First-principles data

Q: What does HSE06 give for Ni substituting for Pt (8-fold site) in Pt2AuZn7 (space group P3m1) (1 in 6)?
A: The average DOS within approximately ±0.4 eV of the Fermi level is 0.270 states/eV per atom.